Calculated properties

We ran PBE0-D3(BJ)//ωB97X-D3(BJ) on CH2C⁻ formation from gaseous CH2CN by electron-induced ion-pair dissociation with loss of N⁺ (parent molecule: cyanomethyl radical) (remark: not checked against measurements) and found that its E_th (thermochemical, 0 K) is 20.74 eV.

We ran ωB97M-V//ωB97X-D3(BJ) on the gas-phase ion-pair formation e⁻ + Htfac → CF3C(OH)CHC(O)CH2⁺ (rearranged) + H⁻ + e⁻ (parent molecule: trifluoroacetylacetone (enol)) (remark: not checked against measurements) and found that its E_th (thermochemical, 0 K) is 11.47 eV.